crystal  space group  system  method  remark  result  measured
Ge9C7  P3m1  -  PET-OMAD-S (machine-learned potential)  doubtful: it includes the strain energy of another functional's geometry  formation energy 0.7 eV per atom  -
ScPtAu₇  Imm2  -  HSE06  -  volume 17 Å³ per atom  -
LuAgMo₂O₈  P-3m1  P = 15 GPa  HSE06  -  computed smallest direct gap 4.307 eV  LuAgMo2O8 (scheelite-type, I41/a) at ambient pressure: band gap = 3.08 eV
Pt₇In₃  C2/m  under uniaxial strain of -0.8% in the [010] direction  PBEsol  -  volume 16 Å³ per atom  -
Mg₂ScPd₉  R-3m  P = 8 GPa  PBEsol  -  volume 16 Å³ per atom  -
Sc₃SnO₂  P6₃/mmc  -  HSE06  -  formation energy -2.1 eV per atom  -
CuCd₂InSe₄  Cm  -  vdW-DF-C09  -  formation energy -0.4 eV per atom  -
Ca6STeSe4  C2/m  -  optPBE-vdW  doubtful: it includes the strain energy of another functional's geometry  formation energy -2.1 eV per atom  -